compound	space group	system	functional	result
ZrV2N3	I4/mmm, No. 139	on the lattice of ZrTi2N3	PBEsol	mean distance to the nearest neighbour 2.026 Å; mean distance from the V site to its 6 nearest neighbours 2.170 Å
Ca2F3Cl	R3m, No. 160	-	r2SCAN	mean electron effective mass 0.62 m_e
Pb4S2SeTe	R3m, No. 160	-3% biaxial strain in the (0001) plane	PBE	strain normal to the (0001) plane 3.046 %
RbPbI2Br	P4/mmm, No. 123	at 1.5 GPa	PET-OMat-S (machine-learned potential)	enthalpy relative to the Pmmm structure 13.46 meV/atom